Computed values

At the DFT-r2SCAN level, a Zn atom (bonded to 5 O; 3.88 Å from the defect) at interstitial H (charge -1; as H on metal; nearest metals Ga at 1.5 Å, Zn at 2.5 Å, In at 2.6 Å, Zn at 2.9 Å and In at 3.3 Å) in melt-quenched amorphous InGaZnO4 (quench rate 270 K/ps) (remark: such values missed their lab check; a learned potential made the glass; usually not the lowest form at this charge) shows a ⁶⁷Zn quadrupolar coupling constant C_Q of 28.8 MHz and a η_Q of 0.34.